First-principles data

ordered In0.75Al0.25N in Pc, C at the N position (C_N) (site 4 of 4), 1 in 16 / TASK / net magnetic moment of the simulation cell (spin only) 1 μ_B / highest spin moment of any atom 0.314 μ_B
CaMg2S3 in Immm, neutral Ca vacancy, 30-atom cell / DFT-LDA (remark: doubtful: the moment doesn't fit the electron count, so bands are partly filled on this k-mesh) / net magnetic moment of the simulation cell (spin only) 0.610 μ_B / highest spin moment of any atom 0.076 μ_B
ordered Ga0.75Al0.25P0.75As0.25 in Pmm2, neutral Ga on the As site (Ga_As) (next to 4 Al), 32-atom cell / DD-RSH-CAM (remark: doubtful: a hybrid seldom loses a moment, so this one has probably kept a false state from its start) / net magnetic moment of the simulation cell (spin only) 0.000 μ_B / highest spin moment of any atom 0.000 μ_B
UAl3 in Pm-3m, Sn at the Al position (Sn_Al), 1 in 24 / AM05+SOC (remark: not the ground state; doubtful) / net magnetic moment of the simulation cell (spin only) 14.01 μ_B